formula & space group & functional & remark & effective mass of electrons [mₑ] \\
\hline
BaTiO2S & Pmm2 & r2SCAN & doubtful & 0.60 \\